First-principles data

With r²SCAN+SOC, we obtain for PtPdBa8P2 in C2/m an atomic volume of 49.1 Å3/atom.
Calculations on GaInPAs in Pmm2 (-2.4% uniaxial strain along [001]) with GLLB-SC yield a calculated band gap of 0.94 eV.
With PET-OMAD-S+D3(BJ) (machine-learned potential), we obtain for GaAl3P2Sb2 in C2 a formation energy of -0.23 eV/atom.
Calculations on Sr2Ca4TeSe5 in C2 (+3.38% shear strain between [100] and [010]) with DFT (PBEsol) yield an E(ε) − E(0) of 2.978 meV/atom and a shear stress of 1.018 GPa.